First-principles data

DFT (r2SCAN) gives La<sub>2</sub>Pd<sub>3</sub>AgAs<sub>4</sub> (P-4m2, no. 115) a formation energy of -0.9 eV per atom. r²SCAN+rVV10 predicts that Ga<sub>2</sub>TeSe<sub>2</sub> (Cc, no. 9) has a formation energy of -0.6 eV per atom. r²SCAN+rVV10 gives C<sub>8</sub>H<sub>10</sub>KNO<sub>6</sub>S (P-1, no. 2) a formation energy of -0.6 eV per atom. DFT (r2SCAN) predicts that Y<sub>5</sub>As<sub>4</sub>Se (Immm, no. 71) has a formation energy of -1.9 eV per atom. r²SCAN+rVV10 gives MnTeS<sub>4</sub> (P2/m, no. 10) a formation energy of -0.3 eV per atom. DFT (r2SCAN) gives Sc<sub>2</sub>Cr<sub>2</sub>Ge<sub>2</sub>C (I4/mmm, no. 139) a formation energy of -0.6 eV per atom. DFT (r2SCAN) gives Ni<sub>2</sub>Pd<sub>6</sub>Ag (P-6m2, no. 187) a formation energy of 0.0 eV per atom. r²SCAN+rVV10 predicts that FrTlBr<sub>2</sub> (R-3m, no. 166) has a formation energy of -1.4 eV per atom. r²SCAN+rVV10 predicts that Ba<sub>6</sub>Sb<sub>2</sub>PBr<sub>3</sub> (C2/m, no. 12) has a formation energy of -1.8 eV per atom. r²SCAN+U predicts that GaVF3 (Pm-3m) has a formation energy of -2.4 eV per atom. DFT (r2SCAN) gives Ca<sub>3</sub>ScSe<sub>4</sub> (Cmmm, no. 65) a formation energy of -2.2 eV per atom. DFT (r2SCAN) predicts that Mn<sub>3</sub>CoP<sub>2</sub> (Pmc2<sub>1</sub>, no. 26) has a formation energy of -0.6 eV per atom. r²SCAN+U predicts that Mg<sub>2</sub>CrTa<sub>2</sub>O<sub>8</sub> (P-1, no. 2) has a formation energy of -3.0 eV per atom. DFT (r2SCAN) predicts that V<sub>5</sub>NiIr<sub>4</sub> (P4/mmm, no. 123) has a formation energy of -0.5 eV per atom. r²SCAN+rVV10 gives FrK<sub>3</sub>I<sub>4</sub> (P2/c, no. 13) a formation energy of -1.7 eV per atom. DFT (r2SCAN) gives Cs<sub>4</sub>Rb<sub>2</sub>Zn<sub>2</sub>O<sub>5</sub> (Cm, no. 8) a formation energy of -1.4 eV per atom.